Computed values

CaNbF6 [P-1]
functional: r2SCAN
electrons per atom (filled shells, Nb 4d): 2.5
band centre from the valence band top (filled shells, Nb 4d): -5.80 eV
electrons per atom (filled shells, F 2p): 5.6
band centre from the valence band top (filled shells, F 2p): -6.64 eV

orthorhombic V2Ni3B2 [Cmmm]
functional: r2SCAN
electrons per atom (filled shells, V 3d): 3.9
band centre from the Fermi level (filled shells, V 3d): -2.76 eV
electrons per atom (filled shells, Ni 3d): 8.8
band centre from the Fermi level (filled shells, Ni 3d): -2.06 eV
electrons per atom (filled shells, B 2p): 2.7
band centre from the Fermi level (filled shells, B 2p): -5.04 eV

monoclinic Sc6AlP2Se3 [C2/m]
functional: r2SCAN
electrons per atom (filled shells, Se 4p): 4.8
band centre from the Fermi level (filled shells, Se 4p): -4.60 eV

orthorhombic AuAlTe2 [Ibam]
functional: r²SCAN+rVV10
electrons per atom (filled shells, Au 5d): 9.8
band centre from the valence band top (filled shells, Au 5d): -3.15 eV
electrons per atom (filled shells, Al 3p): 1.8
electrons per atom (filled shells, Te 5s): 1.7
band centre from the valence band top (filled shells, Te 5s): -11.14 eV
electrons per atom (filled shells, Te 5p): 4.4

VNi6Ga [P4/mmm]
functional: r2SCAN
electrons per atom (filled shells, V 3d): 3.9
band centre from the Fermi level (filled shells, V 3d): -2.93 eV
electrons per atom (filled shells, Ni 3d): 8.8
band centre from the Fermi level (filled shells, Ni 3d): -2.19 eV
electrons per atom (filled shells, Ga 4s): 1.3
band centre from the Fermi level (filled shells, Ga 4s): -7.64 eV

hexagonal Zr4SnC2P [P-6m2]
functional: r2SCAN
electrons per atom (filled shells, Zr 4d): 2.9
electrons per atom (filled shells, Sn 5s): 1.5
band centre from the Fermi level (filled shells, Sn 5s): -7.49 eV
electrons per atom (filled shells, Sn 5p): 2.8
band centre from the Fermi level (filled shells, Sn 5p): -2.73 eV
electrons per atom (filled shells, C 2p): 3.3

tetragonal Zr12PtIn3 [P4/mmm]
functional: r2SCAN
electrons per atom (filled shells, In 5p): 2.5
band centre from the Fermi level (filled shells, In 5p): -2.25 eV

trigonal LaAl2Ge2 [P-3m1]
functional: r2SCAN
electrons per atom (filled shells, Ge 4s): 1.2
band centre from the Fermi level (filled shells, Ge 4s): -9.25 eV
electrons per atom (filled shells, Ge 4p): 3.1
band centre from the Fermi level (filled shells, Ge 4p): -3.35 eV

orthorhombic FrHgPo [Immm]
functional: r²SCAN+rVV10
electrons per atom (filled shells, Hg 5d): 10
band centre from the valence band top (filled shells, Hg 5d): -7.27 eV
electrons per atom (filled shells, Po 6p): 5.0
band centre from the valence band top (filled shells, Po 6p): -1.79 eV

tetragonal MgV2Ga4 [I4/mmm]
functional: r2SCAN
electrons per atom (filled shells, V 3d): 4.0
band centre from the Fermi level (filled shells, V 3d): -1.63 eV
electrons per atom (filled shells, Ga 4s): 1.1
band centre from the Fermi level (filled shells, Ga 4s): -7.05 eV
electrons per atom (filled shells, Ga 4p): 2.5
band centre from the Fermi level (filled shells, Ga 4p): -3.61 eV

orthorhombic Ca7Pt2Au2 [Imm2]
functional: r2SCAN
electrons per atom (filled shells, Pt 5d): 9.5
band centre from the Fermi level (filled shells, Pt 5d): -3.00 eV
electrons per atom (filled shells, Au 5d): 9.9
band centre from the Fermi level (filled shells, Au 5d): -4.91 eV

monoclinic C10H12Cu2N10O2 [P2_1/c]
functional: r²SCAN+rVV10
electrons per atom (filled shells, Cu 3d): 9.3
band centre from the valence band top (filled shells, Cu 3d): -1.98 eV
electrons per atom (filled shells, C 2p): 2.4
band centre from the valence band top (filled shells, C 2p): -5.59 eV
electrons per atom (filled shells, O 2p): 4.7
band centre from the valence band top (filled shells, O 2p): -4.12 eV

monoclinic ZrTi5 [C2/c]
functional: r2SCAN
electrons per atom (filled shells, Zr 4d): 3.5
band centre from the Fermi level (filled shells, Zr 4d): -1.53 eV
electrons per atom (filled shells, Ti 3d): 2.9
band centre from the Fermi level (filled shells, Ti 3d): -1.26 eV

orthorhombic Ca3Zn2In3 [Cmcm]
functional: r2SCAN
electrons per atom (filled shells, Zn 3d): 10
band centre from the Fermi level (filled shells, Zn 3d): -7.30 eV
electrons per atom (filled shells, In 5s): 1.5
band centre from the Fermi level (filled shells, In 5s): -5.40 eV
electrons per atom (filled shells, In 5p): 3.2
band centre from the Fermi level (filled shells, In 5p): -1.77 eV

hexagonal Hf3Ta3FeGa2 [P-62m]
functional: r2SCAN
electrons per atom (filled shells, Hf 5d): 3.1
band centre from the Fermi level (filled shells, Hf 5d): -1.85 eV
electrons per atom (filled shells, Ta 5d): 3.9
band centre from the Fermi level (filled shells, Ta 5d): -1.99 eV
electrons per atom (filled shells, Fe 3d): 6.9
band centre from the Fermi level (filled shells, Fe 3d): -2.30 eV

CoRhP [P4/nmm]
functional: r2SCAN
electrons per atom (filled shells, Co 3d): 7.9
band centre from the Fermi level (filled shells, Co 3d): -2.19 eV
electrons per atom (filled shells, Rh 4d): 8.2
band centre from the Fermi level (filled shells, Rh 4d): -2.77 eV
electrons per atom (filled shells, P 3p): 3.5
band centre from the Fermi level (filled shells, P 3p): -5.73 eV

monoclinic CdTaO3F [P2_1/m]
functional: r2SCAN
electrons per atom (filled shells, Cd 4d): 10
band centre from the valence band top (filled shells, Cd 4d): -5.75 eV
electrons per atom (filled shells, Ta 5d): 2.4
band centre from the valence band top (filled shells, Ta 5d): -3.18 eV
electrons per atom (filled shells, O 2p): 5.0
band centre from the valence band top (filled shells, O 2p): -1.90 eV

triclinic cerium pentaphosphate [P1]
functional: r²SCAN+U
electrons per atom (filled shells, Ce 5d): 1.0
band centre from the valence band top (filled shells, Ce 5d): -6.42 eV
electrons per atom (filled shells, Ce 4f): 1.1
band centre from the valence band top (filled shells, Ce 4f): -0.23 eV
electrons per atom (filled shells, P 3p): 0.9
band centre from the valence band top (filled shells, P 3p): -7.73 eV

Sn4TeS3 [Pmn21]
functional: r²SCAN+rVV10
electrons per atom (filled shells, Sn 5s): 1.9
band centre from the valence band top (filled shells, Sn 5s): -6.11 eV
electrons per atom (filled shells, Sn 5p): 1.8
electrons per atom (filled shells, Te 5s): 1.8
band centre from the valence band top (filled shells, Te 5s): -11.56 eV
electrons per atom (filled shells, Te 5p): 4.3

orthorhombic KCaInSe3 [Cmcm]
functional: r²SCAN+rVV10
electrons per atom (filled shells, K 3p): 6.0
band centre from the valence band top (filled shells, K 3p): -13.32 eV
electrons per atom (filled shells, In 5s): 1.0
band centre from the valence band top (filled shells, In 5s): -5.91 eV
electrons per atom (filled shells, In 5p): 1.8
electrons per atom (filled shells, Se 4p): 4.9

rhombohedral BiCrSe2 [R-3m]
functional: r²SCAN+rVV10
electrons per atom (filled shells, Se 4p): 4.6
band centre from the Fermi level (filled shells, Se 4p): -3.24 eV

monoclinic Ag5SbO4 [C2/m]
functional: r2SCAN
electrons per atom (filled shells, Ag 4d): 9.9
band centre from the Fermi level (filled shells, Ag 4d): -3.70 eV
electrons per atom (filled shells, Sb 5s): 0.7
band centre from the Fermi level (filled shells, Sb 5s): -9.36 eV
electrons per atom (filled shells, Sb 5p): 1.1
band centre from the Fermi level (filled shells, Sb 5p): -6.07 eV

tetragonal CrMn2FeN [P4/mmm]
functional: r2SCAN
electrons per atom (filled shells, N 2p): 4.3
band centre from the Fermi level (filled shells, N 2p): -6.09 eV

rhombohedral Rb3Tl3ZnF8 [R-3m]
functional: r2SCAN
electrons per atom (filled shells, Rb 4p): 6.0
band centre from the valence band top (filled shells, Rb 4p): -8.64 eV
electrons per atom (filled shells, Tl 6s): 1.8
band centre from the valence band top (filled shells, Tl 6s): -2.44 eV
electrons per atom (filled shells, Tl 6p): 0.5
band centre from the valence band top (filled shells, Tl 6p): -2.65 eV